DFT results

Crystal & Symmetry & Case & Functional & Remark & Result \\
\hline
InSn & P63/mmc, hexagonal & - & revTPSS & doubtful & energy relative to the C2/m structure 146.6 meV/atom \\
antimony triselenide & - & freestanding sheet, +1% equibiaxial in-plane strain & PBE & - & electron affinity 4.54 eV \\
ordered Li2HfSi0.5Ge0.5O5 & P-4m2, tetragonal & - & PBEsol & - & energy of formation -2.69 eV/atom \\
MoSeTe & - & freestanding sheet, +3% equibiaxial in-plane strain & HSE06@PBE & doubtful & electron affinity 4.10 eV \\
PbCl2 & - & sheet & PBEsol & - & mean in-plane Young's modulus of the sheet 15.80 N/m \\
Mn3Co6Ga2Sb & P-3m1, trigonal & - & PET-OMat-S (machine-learned potential) & - & elastic constant C44 79.73 GPa \\
Hf2Si2SO7 & Cm, monoclinic & [100]–[010] shear strain: +5.4% & r2SCAN & - & calculated band gap 3.89 eV \\
elpasolite Cs2KInF6 & - & [110]–[001] shear strain: +3% & mBJ & - & calculated band gap 8.27 eV \\